First-principles data

We ran r²SCAN+rVV10 on the reaction RuO4 → RuO4* (between the inhibitors) at a full inhibitor layer of benzenethiol (bound by PhSH → C6H5S* + ½ H2; 5.4 per nm²), less one molecule per cell, on bare Cu(111) surface (cell footprint 1.48 nm²) (remark: not checked against measurements; the adsorbed precursor is ionized, so this holds only at about one per cell; the inhibitors move aside, over an unknown barrier; the top may be a constrained point on the way into the layer) and found that its activation energy E_a referenced to the adsorbed state is 0.63 eV.

When the reaction B-N + NH3 → B-NH2 + H-N of one molecule with one B-N bond in amorphous sp²-bonded BN (at one 1.51 Å bond picked for a low transition state and for a low product, with the attacked B bonded to 3 N, and the leaving N to 3 B at angles of 105° and 135° to the bond) is calculated with PBE0-D3(BJ) on r²SCAN+rVV10 geometries (remark: barely checked against measurements; the glass is a bond-switching model; probably about 0.2 eV too low, to judge by coupled cluster on molecules; the highest of 2 saddles; the molecule is no longer intact at the start), the energy barrier relative to the most stable pre-reaction complex at the bond is 0.63 eV.

When the reaction SiMe3(NMe2) → SiMe3* + NMe2* (dissociative adsorption) on adsorbate-free monoclinic ZrO₂(1̄11) (cell cross-section 1.33 nm² parallel to the surface) is calculated with RPBE//r²SCAN+rVV10 (remark: r2SCAN+rVV10 missed its lab check on barriers; a lower path may exist), the E_a (relative to the adsorbed state) is 1.48 eV, the apparent activation energy (TS relative to the separated reactants) is 1.78 eV, the activation energy of the reverse reaction is 0.71 eV and the ΔE‡_overall, largest rise from any state to a subsequent one is 1.78 eV.

When the reaction C(CH3)3* → H* + CH2C(CH3)2(g) (β-hydride elimination; the group's β H atom goes to a surface Ge atom that is two bonds from its site) at the two atoms of one dimer (Ge-C(CH3)3 and Ge-H) on clean Ge(001)-(2×1) apart from the reaction site (cell cross-section 2.56 nm² parallel to the surface) is calculated with rev-vdW-DF2//r²SCAN+rVV10 (remark: not checked against measurements), the activation energy is 1.79 eV and the E_a,rev (from adsorbed products) is 0.95 eV.